{"formula": "cubic BAs", "sg": "F-43m", "case": "S on As's site, charge +1, no free-carrier scattering, 1e20 defects/cm³", "xc": "HSE06 (partly with r²SCAN force constants) + T-matrix and Boltzmann transport", "remark": "the same calculation in r2SCAN missed its lab check on dopants that give free carriers", "⟨τph-def⁻¹⟩ at 1.5 THz (mass difference only) [ns⁻¹]": 0.067, "⟨τph-def⁻¹⟩ at 2 THz (mass difference only) [ns⁻¹]": 0.21, "⟨τph-def⁻¹⟩ at 3 THz (mass difference only) [ns⁻¹]": 1.1, "⟨τph-def⁻¹⟩ at 4 THz (mass difference only) [ns⁻¹]": 4.1, "⟨τph-def⁻¹⟩ at 6 THz (mass difference only) [ns⁻¹]": 29, "⟨τph-def⁻¹⟩ at 8 THz (mass difference only) [ns⁻¹]": 51}
{"formula": "single Mo_ad on Si(111) with all top-layer Si atoms singly H-terminated", "case": "including any reaction with the surface", "xc": "DFT-PBEsol", "remark": "the same calculation in r2SCAN+rVV10 missed its lab check; it reacts with the surface, and a lower structure may well be missing", "binding energy relative to the free atom (positive = bound) [eV]": 4.39}
{"formula": "α-Al2O3", "sg": "R-3c", "case": "Sb on Al's site, charge +1, spin 1/2, about C3 symmetry, nucleus: Al with 6 O at 1.83 to 2.03 Å, 2.86 Å from the atom with the most spin", "xc": "PBEsol on HSE06 geometries", "remark": "this charge is never the stable one; the isotropic part lacks core polarization", "²⁷Al Fermi contact coupling A_iso [MHz]": -2.50, "²⁷Al anisotropic hyperfine constant b (A∥ = a + 2b) [MHz]": 0.33}
{"formula": "the second intermediate in the aqueous cleavage of the Si-O bond of Si(OH)3-OB(OH)3⁻ (a cluster model of borosilicate glass) by F⁻", "case": "3 further explicit waters, etchant at 1 mol/L, associative path; at this point: adduct", "xc": "ωB97M-V/SMD//B3LYP-D4", "remark": "continuum solvation is poor at so high a charge", "Si–O(leaving group) Wiberg bond index": 0.41, "IAO partial charge of the central Si [e]": 1.91, "leaving-oxygen IAO charge [e]": -0.78, "bond order (Wiberg) of the new Si–F linkage": 0.49}
{"formula": "the gas-phase dissociation CF3CH2OH⁺ → CF3CH2⁺ (rearranged) + OH", "case": "parent molecule: 2,2,2-trifluoroethanol", "xc": "ωB97M-V//ωB97X-D3(BJ)", "remark": "not checked against measurements", "ΔE_diss(0 K) [eV]": 1.95}
{"formula": "low-density a-InGaZnO4 (ρ = 5.53 g/cm³)", "case": "Ga atom (bonded to 5 O; 3.53 Å from the defect) at interstitial H (charge +1; as a hydroxyl; nearest metals Zn at 2.5 Å, Zn at 2.5 Å, In at 2.8 Å, Zn at 3.4 Å and In at 3.5 Å)", "xc": "DFT-r2SCAN", "remark": "not checked against measurements; a learned potential made the glass; without the cell's charged background, about 0.2 eV higher per unit of positive charge; with the core hole its sign may differ", "initial-state gallium 1s core-electron binding energy minus its mean value in the film without defects [eV]": 0.54, "Ga 1s BE shift (initial state only, same atom, defective minus pristine) [eV]": 0.03}
{"formula": "Σ11 (7 7 10)/(1 1 14)[1-10] asymmetric tilt grain boundary in bcc Mo", "xc": "DFT-PBEsol", "remark": "the same calculation in r2SCAN missed its lab check", "specific grain boundary energy [J/m²]": 2.101}
{"formula": "amorphous Ga-Zn oxide (Ga:Zn = 2:1)", "case": "O atom (bonded to 3 Ga; 3.98 Å from the defect) at an O vacancy (charge 0; the missing O was bonded to 3 Ga; nearest metals Ga at 1.4 Å, Ga at 1.6 Å, Ga at 2.3 Å, Zn at 3.2 Å and Ga at 3.3 Å)", "xc": "HSE06 on r²SCAN geometries", "remark": "such values missed their lab check; a learned potential made the glass", "oxygen-17 quadrupolar coupling C_Q [MHz]": 5.95}